Simulation summary

orthorhombic Cu2HgGeS4 (#40) by r2SCAN → electronic DOS in a window of about ±0.4 eV centered on the Fermi energy 0.332 states/eV per atom
Sr2CaMgCu4Sb4 (C2/m), -1% biaxial strain in the (001) plane by PBEsol → electronic DOS in a window of about ±0.4 eV centered on the Fermi energy 0.117 states/eV per atom, strain-induced change in total energy 1.472 meV per atom, mean in-plane stress (negative in compression) -1.051 GPa
tetragonal Sc3RhCo2 (#139), at 3 GPa by r2SCAN → electronic DOS in a window of about ±0.4 eV centered on the Fermi energy 0.419 states/eV per atom, spin polarization near the Fermi level 7.75 %, largest local magnetic moment (spin contribution) 1.174 μB
trigonal TiNb3Pd12 (#164) by HSE03 → electronic DOS in a window of about ±0.4 eV centered on the Fermi energy 0.677 states/eV per atom
tetragonal Nb2MoAl (#131) by HSE06 → electronic DOS in a window of about ±0.4 eV centered on the Fermi energy 0.563 states/eV per atom
rhombohedral SnCd6S3Se4 (#160) by r2SCAN (remark: doubtful) → electronic DOS in a window of about ±0.4 eV centered on the Fermi energy 0.080 states/eV per atom
quadruple perovskite YV4Cu3O12 by r2SCAN → electronic DOS in a window of about ±0.4 eV centered on the Fermi energy 0.341 states/eV per atom, spin polarization near the Fermi level 98.65 %, arithmetic mean of the Voigt and Reuss shear moduli 113.9 GPa, VRH-averaged elastic modulus E 295.1 GPa, elastic constant C11 414.4 GPa, elastic constant C12 152.7 GPa
rhombohedral W6Cu7 (#166) by HSE06 → electronic DOS in a window of about ±0.4 eV centered on the Fermi energy 0.481 states/eV per atom
trigonal GeGa4STe6 (#164), on the lattice of GeIn4STe6 by r²SCAN+rVV10 → electronic DOS in a window of about ±0.4 eV centered on the Fermi energy 0.398 states/eV per atom
orthorhombic SrCaNb2O6 (#31), +2.25% uniaxial strain along [010] by BEEF-vdW → electronic DOS in a window of about ±0.4 eV centered on the Fermi energy 0.319 states/eV per atom
monoclinic Rh2Co (#12) by PBEsol → electronic DOS in a window of about ±0.4 eV centered on the Fermi energy 1.440 states/eV per atom, spin polarization near the Fermi level 4.55 %, largest local magnetic moment (spin contribution) 1.675 μB
monoclinic ordered Zr0.25Ti0.75Se3 (#8), +0.5% uniaxial strain along [100] by GFN1-xTB (tight binding) → electronic DOS in a window of about ±0.4 eV centered on the Fermi energy 0.628 states/eV per atom
orthorhombic Ir3Rh3Pt2Al8 (#42), Fmm2 order with 57% unlike pairs by rev-vdW-DF2 → electronic DOS in a window of about ±0.4 eV centered on the Fermi energy 0.276 states/eV per atom
orthorhombic Os4O5 (#63), on the lattice of Fe4O5 by HSE06 → electronic DOS in a window of about ±0.4 eV centered on the Fermi energy 0.390 states/eV per atom
rhombohedral Sr2CaLaNi8 (#160), at 12 GPa by BEEF-vdW → electronic DOS in a window of about ±0.4 eV centered on the Fermi energy 0.651 states/eV per atom
cubic Fe6GeO8 (#225), at 6 GPa by PBEsol → electronic DOS in a window of about ±0.4 eV centered on the Fermi energy 0.817 states/eV per atom, spin polarization near the Fermi level -96.68 %, largest local magnetic moment (spin contribution) 1.915 μB